dissociation of adsorbed CH2NH2 into CHNH2* and H* on Si-terminated CoSi2(111) was studied in optB88-vdW//rev-vdW-DF2 (remark: the same calculation in rev-vdW-DF2 missed its lab check), where its activation barrier from the adsorbed reactant equals 0.54 eV.
Within rev-vdW-DF2, the elementary step Al(N(CH3)2)3F* → Al(N(CH3)2)2F* + N(CH3)2* over the Al-terminated (110) surface of Al3Ti (remark: this method missed its lab check) is found to have an activation barrier from the adsorbed reactant of 0.45 eV.
the SiHI2* ⟶ SiHI* + I* dissociation on the mixed Ru/Si-terminated (110) facet of RuSi (CsCl type) was studied in rev-vdW-DF2 (remark: this method missed its lab check), where its activation barrier from the adsorbed reactant equals 0.35 eV.
Within RPBE//rev-vdW-DF2, dissociation of adsorbed SiHCl into SiH* and Cl* on Si-terminated Mo5Si3(110) is found to have an activation barrier from the adsorbed reactant of 0.97 eV.
Within RPBE//rev-vdW-DF2, the dissociation of adsorbed CH3CCH2 into adsorbed CH2CCH2 and H on the Ni/Si-terminated NiSi(111) surface is found to have an activation barrier from the adsorbed reactant of 1.64 eV.
Within rev-vdW-DF2, the elementary step CH3CO* → CH3* + CO* on Ru(0001) at an O precoverage of 13.8 nm⁻² (slab cell with a surface area of 1.02 nm²) (remark: this method missed its lab check on clean surfaces' barriers; the layer rearranges into a higher form than its reference, and a lower one may exist) is found to have an activation barrier from the adsorbed reactant of 1.23 eV, a reverse activation barrier from the separately adsorbed products of 0.77 eV and an energy of the transition state less that on the clean surface, both relative to the gas of 1.80 eV.
the reaction CCHCH2CCCHC* → CHCCCH2CHC* + C* on Ir(111) was studied in optB88-vdW//rev-vdW-DF2 (remark: the same calculation in rev-vdW-DF2 missed its lab check), where its activation barrier from the adsorbed reactant equals 1.43 eV.
Within RPBE//rev-vdW-DF2, the reaction Al(C2H5)Br* → Al(C2H5)* + Br* on Al-terminated Al3Ta(110) (remark: the saddle has no imaginary mode on a rigid slab; the top lies below the separated reactants or products) is found to have an activation barrier from the adsorbed reactant of 0.29 eV.